DFT results

At the r2SCAN level, Na₁₃Sc₂As₃ (P3̄m1) shows an average volume per atom of 34.2 Å³ per atom. According to r2SCAN, Cu₂SiTe₂Se (Cmc2₁) has a calculated band gap of 0.49 eV. According to G₀W₀@r2SCAN, HfB₂O₅ (P1) (start: r²SCAN) has a lowest direct QP gap from one-shot GW starting from r2SCAN of 7.41 eV and a direct QP gap minus fundamental QP gap (G_0W_0 from r2SCAN) of 0.03 eV. At the r2SCAN level, CaC6 (P6/mmm) shows an average volume per atom of 10.4 Å³ per atom. At the r2SCAN level, NdLuSc₂O₆ (Pmc2₁) shows a r2SCAN-calculated ε_inf of 4.47. At the DD-r2SCANH with spin-orbit coupling level, LuCuO₂ (R3̄m) shows a calculated band gap of 4.50 eV. According to Boltzmann equation in r2SCAN+rVV10, Si2TeS3 (P21) has an off-diagonal share of the lattice thermal conductivity at room temperature from r2SCAN Boltzmann transport of 3.08 %, a ratio of maximum to minimum directional lattice thermal conductivity at room temperature from the Boltzmann transport equation with the r2SCAN functional of 4.92, a lowest directional κL at room temperature (r2SCAN, phonon BTE) of 0.70 W m⁻¹ K⁻¹, a mean fractional phonon linewidth at room temperature from r²SCAN Boltzmann transport calculations of 1.14 % and an average κ_lat (r2SCAN+vdW, 300 K) of 2.1 W m⁻¹ K⁻¹. According to AMSET without the carriers' screening of phonons (r2SCAN's bands fitted to HSE06's, with spin-orbit coupling), Mg₃HgCd₂Sb₁₂ (C2) (temperature: 600, bands: hse06, carriers: holes, doping: 19) has a relative contribution of polar optical phonons to hole scattering in the pure crystal at 600 K of 90 %, a polar optical phonon scattering rate of holes in the pure crystal at 600 K of 83.1 per ps and a Seebeck coefficient calculated with AMSET at 600 K and a hole concentration of 10¹⁹ cm⁻³ of 423 μV K⁻¹. At the r2SCAN+DMFT at 600 K with a fixed double counting, paramagnetic, with an assumed rate for phonons level, Mn5Fe2 (C2/c) shows a ρ(T = 600 K) calculated within DMFT of 100 μΩ cm and a S (DMFT, 600 K) of 0.0 μV K⁻¹. According to Boltzmann equation in PET-MAD, on a structure that the potential relaxed and DFT didn't, K₃In₃Ge₁₂Si₈ (Pm3̄n) (temperature: 300) has an average κL at room temperature (MLIP, BTE) of 2.90 W m⁻¹ K⁻¹, a largest principal value of the lattice thermal conductivity tensor at room temperature (machine learning interatomic potential, phonon BTE) of 2.90 W m⁻¹ K⁻¹, a lowest principal lattice thermal conductivity (LTC) at room temperature from a phonon BTE calculation with a machine learning potential (MLP) of 2.90 W m⁻¹ K⁻¹, a lattice thermal conductivity anisotropy ratio κ_max/κ_min at room temperature (BTE, machine-learned potential) of 1.00, a MLIP-BTE average κ_lat at room temperature with no isotope scattering of 2.95 W m⁻¹ K⁻¹ and an average phonon linewidth as a percentage of frequency at room temperature from a BTE calculation with a machine learning potential (MLP) of 1.33 %. According to r2SCAN, Sc₄O₃N (Pm3̄m) has an ω_log (r2SCAN) of 35.4 meV, a clean-limit London penetration depth of 38 nm, a clean-limit coherence length (r2SCAN) of 139 nm, a superconducting gap variation over the Fermi surface (r2SCAN) of 50 % and an electron–phonon coupling constant times mean square phonon energy in r2SCAN of 861 meV². According to r2SCAN+U, Cs₂CuVO₅ (P2₁/m) has a calculated density of 4.20 g/cm^3 and an energy relative to the most stable decomposition products of 74 meV atom⁻¹.